Within DD-r2SCAN, Bi on Hf's site in HfSiO4 (I41/amd) (net spin 1 μB at charge 0 and 0 μB at charge -1) (remark: such values missed their lab check) is found to have a vertical emission energy if radiative (electron capture at charge 0) of 4.81 eV, a vertical photoionization energy (electron release from charge -1) of 6.84 eV, a vertical emission energy if radiative (hole capture at charge -1) of 1.75 eV and a vertical photoionization energy (hole release from charge 0) of 3.77 eV.